Crystal & Symmetry & Case & Theory & Maximum spin magnetic moment on a single atom [μB] \\
\hline
Sr$_{2}$InReO$_{6}$(010) surface & P2$_{1}$/c & 11.5 Å film & BLYP & 1.338 \\